DFT results

With rVV10, we obtain for Au2In2Se3S in Pm an atomic volume of 27.3 Å³ per atom. With rev-vdW-DF2, we obtain for Mg1 Pd1 Zn1 Zr1 in F-43m an electronic density of states near the Fermi level (within about 0.2 eV) of 0.516 states/eV per atom and a Fermi-surface average of vF of 3.846 10⁵ m/s. With optB86b-vdW, we obtain for Y3PtNi2 in P4/mmm a calculated energy band gap of 0.00 eV. Calculations on Ga4 Se3 Te3 in P1 with OFR2 yield an alloy formation enthalpy from the Cc parent compounds Ga2Se3 and Ga2Te3 of 4.722 meV atom⁻¹. With vdW-DF, we obtain for spinel zinc indate an atomic volume of 13.9 Å³ per atom. With HISS, we obtain for B1 In3 N2 P2 in P-4m2 a calculated energy band gap of 0.00 eV. With HSE06+D3(BJ), we obtain for Pt1 Se6 Sn2 in R-3 a lowest ω_opt(Γ) (< 0 if imaginary) of 62.01 cm^-1. Calculations on Ag1 Te2 Y1 in P-3m1 with DFT-LDA yield a lowest ω_opt(Γ) (< 0 if imaginary) of 64.51 cm^-1. With HSE06+D3(BJ), we obtain for TaMo3Se7Te in P3m1 (at 4.5 GPa) an atomic volume of 18.6 Å³ per atom. With DFT (PBEsol), we obtain for Mg2Ge (dimagnesium germanide) in P-62m an electronic density of states near the Fermi level (within about 0.2 eV) of 0.235 states/eV per atom. With PET-OMAD-S (machine-learned potential), we obtain for In1 Ir2 Ta1 in I4/mmm an E_form of -0.35 eV/atom. With vdW-DF-cx, we obtain for CdCu2SnTe3Se in Cm an electronic density of states near the Fermi level (within about 0.2 eV) of 0.079 states/eV per atom. Calculations on Cd1 Mg1 S4 Zn2 in P3m1 with B3PW91 yield a calculated Eg (direct) of 3.146 eV. With SevenNet-0 (machine-learned potential), we obtain for CuGePO in R3m a lowest ω_opt(Γ) (< 0 if imaginary) of 52.26 cm^-1. Calculations on CuCdHgAs2O8 in P1 with PBEsol+DMFT yield a max. long-lived d moment (PM state) of 0.854 Bohr magnetons and a max. d-shell μ_inst of 0.938 Bohr magnetons. Calculations on Ag1 Cd2 Se4 Tl1 in I-42m with HSE06 hybrid DFT yield a calculated energy band gap of 0.68 eV. Calculations on N2 Sc3 in P-3m1 with r2SCAN meta-GGA (remark: without LO-TO splitting) yield a highest-frequency Γ mode without LO–TO splitting of 541 cm^-1. With r2SCAN meta-GGA, we obtain for Pb3Ge3Si2 in Pmm2 a density of 6.519 g/cm^3, an average distance from each atom to its closest neighbor of 2.583 Å, a lattice constant a of 4.173 Å, a lattice parameter b of 4.333 Å, a c lattice constant of 12.62 Å and a mean distance between the lead site and the 4 closest atoms of 2.781 Å. Calculations on Mo2VSi6 in C222 (on the lattice of Ti2VSi6) with HSE06 hybrid DFT yield an electronic density of states near the Fermi level (within about 0.2 eV) of 0.244 states/eV per atom. Calculations on Ga1 In1 Lu4 N6 in P2/m with TPSSh yield a calculated Eg (direct) of 1.754 eV. Calculations on Cd1 Mg2 S5 Zn2 in I-4m2 with DFT (PBEsol) yield a bulk elastic modulus of 66 GPa. Calculations on Al4 Eu2 Ni1 Pd1 Zn2 in Amm2 with SevenNet-l3i5 (machine-learned potential) yield an atomic volume of 19.5 Å³ per atom. With PET-MAD-S 1.6+D3(BJ) (machine-learned potential), we obtain for Cu2 F6 Ti1 in P-31m a lowest ω_opt(Γ) (< 0 if imaginary) of 45.87 cm^-1. Calculations on Ti3 W5 in Im-3m with DFT-LDA yield a Poisson's ratio from the Hill-averaged bulk and shear moduli of 0.382, a polycrystalline longitudinal sound velocity of 4.759 km s⁻¹, a transverse elastic wave velocity in the polycrystal of 2.082 km s⁻¹ and an elastic Debye temperature θD of 283.2 K.